MnFe₆Ni₇ (space group P4/mmm, #123)
functional: MEAM (force field)
remark: without LO-TO splitting
ω_max(Γ): 267 1/cm

NiMn (space group P4/mmm, #123)
functional: WC
magnetic moment per atom: 0.00 μB per atom

Y₂Ru₃Cu (space group R3̄m, #166)
functional: r2SCAN
average volume per atom: 17.3 Å³ per atom

Sr3Zn (space group P4/mmm), +2% biaxial strain in the (001) plane
functional: PET-MAD-S 1.6 (machine-learned potential)
average volume per atom: 42.9 Å³ per atom

SrAuAs (space group P-6m2), at 1 GPa
functional: r2SCAN
lattice parameter a: 4.465 Å
length of lattice vector c: 12.75 Å
D_calc: 8.136 g/cm^3
avg. NN distance rNN: 2.824 Å
shortest Sr–X distance (X in the first shell): 3.312 Å
largest Sr–ligand distance in the first coordination shell: 3.377 Å

Mg2VPN4 (space group Fmm2)
functional: MACE-MPA-0 (machine-learned potential)
ΔHf: -0.80 eV atom⁻¹

C8O4Se2 (space group Pnnm)
functional: r2SCAN+D3(BJ)
CBM effective mass: 2.22 m₀

Y₃In₂N₅ (space group Immm, #71)
functional: PBEsol
remark: doubtful
static dielectric constant ε0: 53.2

LaY₂Co₂B₂N₃ (space group I4/mmm, #139)
functional: HSE06
calculated VBM–CBM gap: 0.00 eV

FeSi (space group P6₃/mmc, #194), starting model isostructural with NiAs
functional: WC
remark: doubtful
largest on-site spin moment: 0.340 μB

AlPO₄ (space group Cmcm, #63)
functional: r2SCAN
lattice parameter a: 5.101 Å
cell parameter along the b axis: 7.561 Å
length of lattice vector c: 5.981 Å
D_calc: 3.511 g/cm^3
avg. NN distance rNN: 1.575 Å
experiment: AlPO4 (trigonal, P3121): density 2.556 g/cm³ (single crystal, 298 K)

AlBN₂ (space group Pmm2, #25)
functional: rev-vdW-DF2
hole eff. mass (directional harmonic avg.): 1.627 m₀

KVN₂ (space group Fd3̄m, #227)
functional: SG4
remark: doubtful
hole eff. mass (directional harmonic avg.): 0.263 m₀

Sc₄InSnC₂ (space group P6̄m2, #187), same cell size and shape as Ti₄InSnC₂
functional: r2SCAN
DOS near EF (about ±0.2 eV): 0.272 states/eV per atom
Voigt–Reuss–Hill shear modulus: 94.86 GPa
E_Hill: 247.1 GPa
C11: 313.5 GPa
C12: 166.2 GPa
C13: 132.4 GPa

Fe₃AlSn₂ (space group P6/mmm, #191)
functional: WC
ΔHf: -0.11 eV atom⁻¹

Li2PbSnO4 (space group P-6m2)
functional: LDA
calculated VBM–CBM gap: 0.00 eV